| Compound | Symmetry | System | Functional | Remark | Surface energy per unit area [J/m2] |
|---|---|---|---|---|---|
| GaPd2Ca2(100) surface | #15 | 4.8 Å film | HSE06 hybrid DFT | doubtful: it includes the strain energy of another functional's geometry | 0.86 |
| SnTe5 | P2/m | (100) surface, 5.5 Å film | optB86b-vdW | doubtful: it includes the strain energy of another functional's geometry | 0.39 |
| Ca6PdAu5 | Cmmm | (010) surface, 7.5 Å film | HSE06 hybrid DFT | doubtful: it includes the strain energy of another functional's geometry | 0.62 |
| NiPd2(001) surface | #139 | 21.8 Å film | WC | doubtful: it includes the strain energy of another functional's geometry | 1.77 |